HSE06 gives the (1 0 0) facet of Mg4NiO5 (C2/m) (thickness t = 8.6 Å) a max. atomic spin moment ms of 1.675 μB. HISS predicts that the (11-20) facet of MnPbTeO6 (P312) (thickness t = 10.2 Å) (remark: not the ground state) has a max. atomic spin moment ms of 2.763 μB. HISS gives Mo2V2S5Te3 (P3m1) a max. atomic spin moment ms of 1.408 μB. HSE06+D3(BJ) gives Hf2VS6 (R-3) a max. atomic spin moment ms of 1.100 μB. SOGGA predicts that Ba2UMnS6 (Fm-3m) has a max. atomic spin moment ms of 3.759 μB. HISS gives the (10-11) facet of Eu2O2S (P-3m1) (thickness t = 5.9 Å) a max. atomic spin moment ms of 5.945 μB. r2SCAN+D3(BJ) predicts that a 2D form of HfTi2Te6 (remark: doubtful) has a max. atomic spin moment ms of 0.029 μB. r2SCAN predicts that RuAgBi2O6 (R3) has a max. atomic spin moment ms of 1.643 μB. r2SCAN predicts that BaRuTeO6 (P312) has a max. atomic spin moment ms of 1.292 μB. BEEF-vdW predicts that Na3CrSiCO7 (P2_1/m) has a max. atomic spin moment ms of 2.796 μB. HSE06 gives CrTi2TaN4 (P2/m) a max. atomic spin moment ms of 2.588 μB. r2SCAN+rVV10 predicts that BaCo2P2O8 (R-3) has a max. atomic spin moment ms of 2.671 μB. HSE06 predicts that the (1 1 0) facet of Ba2YOsO6 (Fm-3m) (thickness t = 11.8 Å) (remark: not the ground state) has a max. atomic spin moment ms of 1.667 μB. LDA predicts that the (001) surface of CaCoF4 (I41/a) (5.5 Å film) has a max. atomic spin moment ms of 2.720 μB. r2SCAN gives a F_O center (site 2 of 4) in MgZrTa2O8 (P2) (1-in-16 replacement) (remark: doubtful: differences from other cells or methods may come from unequal k-meshes, smearings or other settings) a max. atomic spin moment ms of 0.263 μB. HSE06 predicts that W substituting for Si (4-fold site) in BaSi4O9 (P-6c2) (1 in 8) (remark: doubtful) has a max. atomic spin moment ms of 0.973 μB. HSE06 predicts that the (0001) facet of MnNi3 (P6_3/mmc) (thickness t = 4.0 Å) has a max. atomic spin moment ms of 4.152 μB. r2SCAN+rVV10 predicts that orthorhombic copper metagermanate (Pmma) (remark: not the ground state) has a max. atomic spin moment ms of 0.713 μB. ωB97X gives an Ag_Pt center in cooperite (platinous sulfide) (1-in-16 replacement) a max. atomic spin moment ms of 0.297 μB. PBEsol predicts that the (0 0 1) facet of VGe2O6 (C2/c) (thickness t = 5.2 Å) has a max. atomic spin moment ms of 0.000 μB. PBEsol gives the (0 0 1) facet of layered perovskite Sr2VO4 (thickness t = 12.6 Å) (remark: doubtful: differences from other cells or methods may come from unequal k-meshes, smearings or other settings) a max. atomic spin moment ms of 0.515 μB. HISS gives a 2D form of CoC4N2H4Cl2 (Cmmm) (2L) a max. atomic spin moment ms of 2.690 μB. HISS predicts that a neutral H vacancy in CoC6N6H3 (P-31m) (32-atom cell) (remark: doubtful: differences from other cells or methods may come from unequal k-meshes, smearings or other settings) has a max. atomic spin moment ms of 0.163 μB. LDA gives a C_O center (6-fold site) in Ba3SrTa2O9 (P-3m1) (dopant: C, 11.1%) (remark: doubtful: differences from other cells or methods may come from unequal k-meshes, smearings or other settings) a max. atomic spin moment ms of 0.711 μB.